{"compound": "monoclinic ZrO2", "space_group": "P2_1/c", "system": "point defect Fe_Zr", "method": "DFT (r2SCAN)", "number of unpaired electrons in the +2 charge state": 4, "number of unpaired electrons in the +1 charge state": 3, "number of unpaired electrons in the 0 charge state": 4, "number of unpaired electrons in the -1 charge state": 5, "number of unpaired electrons in the -2 charge state": 4, "Fe local moment for q = +2 (PAW sphere) [μ_B]": 2.56}